(101) surface of α-cristobalite SiO₂ with 4.9 Q³ silanols/nm², band of the Si-O stretch of O bonded to Al and Si (mixed with the Al-O stretch of O bonded to Al and Si; one mode per cell) at the reacting site after the step O-SiMe3* + AlMe3 → O-AlMe2* + SiMe4 (earlier: SiMe3(NMe2) binds at O-H and loses NMe2 as HNMe2), 1.6 nm² surface cell by r2SCAN+rVV10 (remark: not checked against measurements; the product may have lower forms) -> infrared intensity per cell for polarization perpendicular to the surface 180 km/mol
bare Si(100), with buckled dimers (p(2×2)), band of the skeletal bend at N bonded to two C, Hf and Si (mixed with the skeletal bend at Si bonded to N and three Si; Hf-N stretch of N bonded to two C, Hf and Si; one mode per cell) at the reacting site after the step HfCp(NMe2)3 → Hf(C5H5)(NMe2)2* + NMe2*, 1.2 nm² cell by DFT (PBEsol) (remark: not checked against measurements; the product may have lower forms) -> infrared intensity per cell for polarization perpendicular to the surface 0.2 km/mol